Computed values

Within r2SCAN meta-GGA, NbW7 in P4/mmm, #123 (+2.4% uniaxial strain along [110]) is found to have an average lateral strain of -0.611 %. MnCo3Ga2 in P-3m1, #164 (+2.4% uniaxial strain along [1-100]) was studied in r2SCAN meta-GGA, where its average lateral strain equals -0.676 %. Mg3Zn3S4Se2 in P3m1, #156 (-1% uniaxial strain along [1-100]) was studied in HSE06 hybrid DFT, where its average lateral strain equals 0.318 %. Within r2SCAN meta-GGA, SnSb3 in R-3m, #166 (-1% uniaxial strain along [11-20]) is found to have an average lateral strain of 0.399 %. Within r2SCAN+D3(BJ), SnPt2S2Se4 in P3m1, #156 (+2.4% uniaxial strain along [1-100]) is found to have an average lateral strain of -1.017 %. Within HSE06 hybrid DFT, NaLaZr2O6 in R3, #146 (-2.25% uniaxial strain along [1-100]) is found to have an average lateral strain of 0.742 %. Within DFT (PBEsol), Co4Pd3Ni3 in P3m1 (-1% uniaxial strain along [11-20]) is found to have an average lateral strain of 0.296 %. NpNi2Ge2 in P4/mmm, #123 (+1% uniaxial strain along [001]) was studied in DFT (PBEsol) (remark: doubtful: the reference from which the result counts may be unsound), where its average lateral strain equals -0.428 %. Mn3FeAl4 in P4/mmm (-4.5% uniaxial strain along [001]) was studied in DFT (PBEsol), where its average lateral strain equals 1.952 %. V3Pd2Pt in P4/mmm, #123 (+1.6% uniaxial strain along [110]) was studied in r2SCAN meta-GGA, where its average lateral strain equals -0.590 %. Within r2SCAN meta-GGA, ZrPd5Ga in P4/mmm (+1% uniaxial strain along [001]) is found to have an average lateral strain of -0.381 %. Within r2SCAN meta-GGA, rutile vanadium(IV) oxide (-2.25% uniaxial strain along [110]) is found to have an average lateral strain of 0.360 %. Within r2SCAN meta-GGA, Y5N in R-3m, #166 (-1.5% uniaxial strain along [1-100]) is found to have an average lateral strain of 0.361 %. chalcopyrite magnesium silicon diphosphide in I-42d, #122 (-3% uniaxial strain along [110]) was studied in HSE06 hybrid DFT, where its average lateral strain equals 1.072 %. Within r2SCAN meta-GGA, In6WO12 in R-3, #148 (+3.6% uniaxial strain along [0001]) is found to have an average lateral strain of -1.120 %. Within r2SCAN meta-GGA, In5N4P in R3m, #160 (+1% uniaxial strain along [11-20]) is found to have an average lateral strain of -0.327 %.